Calculated properties

| formula | functional | remark | nearest-neighbour distance to S at the saddle point for the most facile hop [Å] | height h at the TS of the most favorable hop, above the top atom of the clean surface [Å] | net atomic charge from Bader analysis at the saddle of the easiest hop [e] | abs(m_s) of the adatom from Hirshfeld partitioning, saddle point of the lowest-barrier hop [Bohr magnetons] |
|---|---|---|---|---|---|---|
| a single Au adatom on monolayer 1T-ZrS2 | r2SCAN+rVV10 | may depend on the cell and k-mesh | 2.27 | 0.74 | 0.12 | 0.00 |
| single Zr atom adsorbed on monolayer WS2 | r2SCAN+rVV10 | - | 2.60 | 2.08 | 0.74 | 2.78 |